- B3-type AlN with cation-site occupancies of 16.7% Sr and 16.7% Hf, stress-free, one quasi-random Al32Sr8Hf8N48 cell: DFT (r2SCAN) (remark: not checked against measurements) unit-cell parameter a 4.650 Å
- rock salt AlN with Mg on 4.17% of the cation sites and Ge on 4.17% of the cation sites, stress-free, one quasi-random Al44Mg2Ge2N48 cell: DFT (LDA) (remark: not checked against measurements) unit-cell parameter a 4.027 Å